First-principles data

r²SCAN+rVV10//rev-vdW-DF2 predicts that RhCp(CO)2 adsorbed on Rh(111) precovered with 7.6 CO per nm² (1.57 nm² cell) (remark: the same calculation in rev-vdW-DF2 missed its lab check on clean surfaces; it may split as it lands; the slab's lower magnetic state isn't used) has a ΔE_ads relative to the clean surface (positive = weaker adsorption) of 0.23 eV.